Simulation summary

[r2SCAN] Ca-Y-Ag compound Ca2YAg9 in R-3m: DOS at the Fermi level = 0.49 per eV per atom
[r2SCAN] Y2CoSi3 (yttrium cobalt silicide) in P6/mmm: volume-normalized absorption cross section of a small nanosphere in water (400–700 nm) = 14 μm²/μm³, volume-normalized absorption cross section of a small nanosphere in water (700–1350 nm) = 6.9 μm²/μm³